Computed values

r²SCAN on HSE06 geometries predicts that Y on Hf's site in HfZrO4 (space group Pc) (polar orthorhombic phase, Hf and Zr in alternate (001) planes, charge 0, spin 1/2, about C1 symmetry, nucleus: Zr with 7 O at 2.05 to 2.23 Å, 3.16 Å from the atom with the most spin) (remark: a lower, rearranged state exists; the defect's images may have set the spin's place; the isotropic part is numerically unsure by about 3 MHz; the isotropic part lacks core polarization; in a test radical the isotropic part was over 25% off the all-electron value) has an isotropic ⁹¹Zr HFCC of 3.28 MHz. PBEsol on HSE06 geometries gives the Zr-N pair (Zr(Hf)–N(O)) in monoclinic HfO₂ (space group P2₁/c) (charge 0, spin 1/2, on the O site with 3 Hf at a mean 2.08 Å, about C1 symmetry, nucleus: Zr with 6 O at 2.04 to 2.25 Å and 1 N at 2.19 Å, part of the defect, 2.19 Å from the atom with the most spin) (remark: this charge is never the stable one; the isotropic part is numerically unsure by about 3 MHz; the isotropic part lacks core polarization) an isotropic ⁹¹Zr HFCC of 8.60 MHz. DD-PBE0 on HSE06 geometries gives an Au-on-Zr substitution in monoclinic ZrO₂ (space group P2₁/c) (charge -2, spin 1/2, about C1 symmetry, nucleus: Zr with 7 O at 2.07 to 2.30 Å, 3.05 Å from the atom with the most spin) (remark: hardly checked against measurements for such a metal; the isotropic part is numerically unsure by about 3 MHz; the isotropic part lacks core polarization) an isotropic ⁹¹Zr HFCC of 3.44 MHz. HSE06 gives the Y-N pair (Y(Zr)–N(O)) in zircon-type ZrSiO₄ (charge 0, spin 1, about Cs symmetry, nucleus: Zr with 7 O at 2.06 to 2.30 Å and 1 N at 2.26 Å, 2.26 Å from the atom with the most spin) (remark: the isotropic part is numerically unsure by about 3 MHz; the isotropic part lacks core polarization) an isotropic ⁹¹Zr HFCC of 9.98 MHz.